Formula	Symmetry	Case	Theory	Electronic DOS in a window of about ±0.2 eV centered on the Fermi energy [states/eV per atom]
orthorhombic Ti$_{2}$NbCo$_{3}$	Imma	(001) face, 17.6 Å thick	HSE	0.362
tetragonal CaZn$_{2}$Al$_{2}$	I4/mmm	-	LDA	0.353